Calculated properties

According to LAK on r2SCAN geometries, a Ga atom (bonded to 4 O at 1.83 to 1.96 Å) in amorphous InGaZnO4 (cooled at 270 K/ps) (defect-free, quenched sample 3) (remark: such values missed their lab check; a learned potential made the glass) has a quadrupole interaction constant C_Q of the ⁷¹Ga nucleus of 20.0 MHz. At the HSE06 on r2SCAN geometries level, a Ga atom (bonded to 4 O and 1 H; to 5 O without the defect; 1.77 Å from the defect) at an O vacancy holding one H (charge +1; as H on metal; the missing O was bonded to 3 Ga; nearest metals Ga at 1.8 Å, Ga at 1.9 Å, Ga at 2.4 Å, Ga at 3.3 Å and Ga at 3.6 Å) in Ga₂O₃ (amorphous) (remark: such values missed their lab check; a learned potential made the glass) shows a quadrupole interaction constant C_Q of the ⁷¹Ga nucleus of 10.3 MHz. At the HSE06 on r2SCAN geometries level, a Ga atom (bonded to 4 O; 3.49 Å from the defect) at interstitial H (charge -1; as H on metal; nearest metals Zn at 1.7 Å, In at 1.8 Å, Ga at 2.8 Å, In at 3.2 Å and Zn at 3.2 Å) in amorphous In-Ga-Zn oxide (In:Ga:Zn = 1:3:2) (remark: such values missed their lab check; a learned potential made the glass; the structure isn't a minimum in HSE06; usually not the lowest form at this charge) shows a quadrupole interaction constant C_Q of the ⁷¹Ga nucleus of 20.2 MHz. According to HSE06 on r2SCAN geometries, a Ga atom (bonded to 4 O; 3.33 Å from the defect) at interstitial H (charge -1; as H on metal; nearest metals Zn at 1.6 Å, Zn at 1.6 Å, In at 2.7 Å, Zn at 3.1 Å and Zn at 3.2 Å) in non-crystalline In–Ga–Zn oxide with [In]:[Ga]:[Zn] = 1:3:6 (remark: such values missed their lab check; a learned potential made the glass; usually not the lowest form at this charge; includes a lasting rearrangement of the glass) has a quadrupole interaction constant C_Q of the ⁷¹Ga nucleus of -23.3 MHz. According to LAK on r2SCAN geometries, a Ga atom (bonded to 4 O; 3.46 Å from the defect) at interstitial H (charge -1; as H on metal; nearest metals Ga at 1.8 Å, In at 2.0 Å, In at 2.7 Å, In at 3.1 Å and In at 3.4 Å) in amorphous In-Ga mixed oxide with a molar In-to-Ga ratio of 1:1 (remark: such values missed their lab check; a learned potential made the glass; usually not the lowest form at this charge; includes a lasting rearrangement of the glass) has a quadrupole interaction constant C_Q of the ⁷¹Ga nucleus of 16.0 MHz.